{"formula": "BiInS2", "sg": "P4/nmm", "xc": "DFT-HSE06", "average volume per atom [A^3/atom]": 27.1}
{"formula": "SnNbO₄", "sg": "No. 8", "xc": "evGW0 from r²SCAN", "E_g^dir (evGW₀) [eV]": 2.98}